First-principles data

Task: estimate the MS-B86bl result for a neutral Pt-on-Pd antisite in Fe12PtPd3 (space group Im-3m) (32-atom cell).
Answer: density of states within about 0.4 eV of the Fermi level 0.927 states/eV per atom, spin polarisation near the Fermi level -65.85 %, net spin moment of the cell 69.98 μB and largest spin moment on one atom 2.821 μB

Q: What does r2SCAN give for the (10-11) surface of TiRh3 (space group P63/mmc) (9.5 Å film)?
A: The density of states within about 0.2 eV of the Fermi level is 0.874 states/eV per atom.

Task: estimate the r2SCAN result for C substituting for N (site 1 of 2) in Y₅ZrN₆ (space group No. 12) (substituted fraction x = 1/18).
Answer: substitution energy 2.72 eV

Q: What does LDA give for a neutral S-on-Ti antisite in TiS₂ (space group No. 87) (36-atom supercell, Ti-rich conditions) (remark: doubtful: it includes the strain energy of another functional's geometry)?
A: The formation energy is 7.24 eV.

Q: What does r2SCAN give for Cr₅Ir₄ (space group No. 139) (remark: doubtful: two programs disagree under PBEsol)?
A: The volume is 12.8 Å³ per atom.

Task: estimate the LAK result for a neutral Sn-on-S antisite (next to 2 Mo and 1 W) in a sheet of SnWMoS₆ (relative to the pure elements, supercell of 27 atoms) (remark: doubtful: it includes the strain energy of another functional's geometry).
Answer: formation energy 2.46 eV

Task: estimate the HSE06 result for Ti₂IrO₅ (space group No. 12).
Answer: density of states within about 0.4 eV of the Fermi level 0.155 states/eV per atom, spin polarisation near the Fermi level 99.75 % and largest spin moment on one atom 0.466 μB

Q: What does optB88-vdW give for Au substituting for Pd (site 1 of 2) in D024 TiPd₃ (with 8.33% gold)?
A: The density of states within about 0.4 eV of the Fermi level is 0.706 states/eV per atom.

Task: estimate the r2SCAN result for PtCu₂Al (space group No. 12).
Answer: shortest distance between two atoms 2.553 Å

Task: estimate the PBEsol result for ZrNiGa (space group No. 189).
Answer: formation energy -0.70 eV per atom

Q: What does HSE06 give for pseudobrookite-type Sc₂TiO₅(001) (10.0 Å thick film)?
A: The surface energy is 1.00 J/m².

Task: estimate the PBEsol result for the (100) surface of Cd4HgS4Se (space group Imm2) (8.3 Å film).
Answer: calculated band gap 1.25 eV

Q: What does r2SCAN give for a neutral Cu-on-Al antisite in BaCu₂Al₃ (space group No. 191) (relative to the pure elements, supercell of 36 atoms)?
A: The formation energy is 0.68 eV.

Task: estimate the HSE06 result for Nb₈In(100) (space group No. 139) (4.9 Å thick film) (remark: doubtful: it includes the strain energy of another functional's geometry).
Answer: surface energy 2.69 J/m²

Task: estimate the HSE06 result for Ga substituting for Pt (site 3 of 5) in Pt₇Cu₅ (space group No. 5) (substituted fraction x = 1/21) (remark: doubtful: it includes the strain energy of another functional's geometry).
Answer: substitution energy -1.56 eV

Q: What does PBEsol give for YNiZn₄ (space group No. 187)?
A: The density of states within about 0.4 eV of the Fermi level is 0.538 states/eV per atom, the shear modulus (Hill average) is 53.67 GPa, the Young's modulus (Hill average) is 138.0 GPa, the elastic constant C11 is 169.2 GPa, the elastic constant C12 is 73.76 GPa and the elastic constant C13 is 68.78 GPa.

Q: What does LDA give for LaCoIrGe₂(100) (space group No. 119) (8.2 Å thick film) (remark: doubtful: it includes the strain energy of another functional's geometry)?
A: The surface energy is 1.62 J/m².

Q: What does PBEsol give for a neutral B self-interstitial in Pd₆B (space group No. 15) (42-atom supercell, B-rich conditions)?
A: The formation energy is -0.89 eV.

Task: estimate the r²SCAN+SOC result for WRhNi₆(100) (space group No. 139) (3.6 Å thick film) (remark: doubtful: it includes the strain energy of another functional's geometry).
Answer: surface energy 2.51 J/m²

Task: estimate the PBEsol result for Mg₂Ga₂Al₃(110) (space group No. 12) (11.2 Å thick film) (remark: doubtful).
Answer: density of states within about 0.2 eV of the Fermi level 0.349 states/eV per atom

Task: estimate the MS1 result for Ag₆ZrSnSe₈ (space group No. 38).
Answer: density of states within about 0.4 eV of the Fermi level 0.592 states/eV per atom

Q: What does PBEsol give for the (10-10) surface of Sn3Sb2Se6 (space group P-31m) (12.1 Å film) (remark: doubtful: the cell's symmetry or starting geometry may have kept it from a lower structure)?
A: The density of states within about 0.2 eV of the Fermi level is 0.216 states/eV per atom.

Q: What does r²SCAN+SOC give for Y₆BiSe₅ (space group No. 12) (remark: doubtful: it includes the strain energy of another functional's geometry)?
A: The formation energy is -1.86 eV per atom.

Q: What does PBEsol give for a neutral Ca vacancy in CaPtPdAl2 (space group P4/nmm) (40-atom cell)?
A: The density of states within about 0.4 eV of the Fermi level is 0.477 states/eV per atom.